orthorhombic Co3 Mn1 Ni3 Pt1 in Pmm2, orthorhombic, substitutional Al on the Co site (next to 4 Co, 2 Mn, 4 Ni and 2 Pt), 1 in 12
functional: r2SCAN
density of states within about 0.4 eV of the Fermi level: 0.787 states/eV per atom
spin polarisation near the Fermi level: -57.82 %
net spin moment of the cell: 44.6 μB
largest spin moment on one atom: 3.561 μB